DFT results

r²SCAN shifted to the HSE06 gap predicts that O9PbUV2 [P21/c] has a refractive index at 589 nm (nearly perpendicular to the ab plane) of 2.12, a refractive index at 589 nm (along b) of 2.13 and a refractive index at 589 nm (at 9° from a) of 2.19.
r²SCAN+U predicts that CrO4Sr2 [Pna21] has a magnetisation of 0.22 T.
r²SCAN gives SrCaMgGa [F-43m] a volume of 30 Å³ per atom.
r²SCAN gives O8Rh3Zn3 [R-3m] a states at the Fermi level per eV per atom of its element (Zn 3d) of 0.015, a states at the Fermi level per eV per atom of its element (Rh 4d) of 0.56 and a states at the Fermi level per eV per atom of its element (O 2p) of 0.12.
r²SCAN + spin-orbit coupling gives As2CaF20Xe4 [P21] a valence spin splitting of 18 meV, a valence spin splitting coefficient α of 0.09 eV Å and a conduction spin splitting of 0.00 meV.
r²SCAN+rVV10 gives AgP2S6Sb [P-1] a nearest neighbours (P–S) of 1.98 Å, a nearest neighbours (Ag–S) of 2.52 Å and a nearest neighbours (Sb–S) of 2.61 Å.
r²SCAN predicts that InNb2Zn [I4/mmm] has an interband ε2 (3 eV) of 21 and an interband ε2 (5 eV) of 11.
r²SCAN predicts that GeMg2Ni2 [Immm] has a formation energy of -0.3 eV per atom.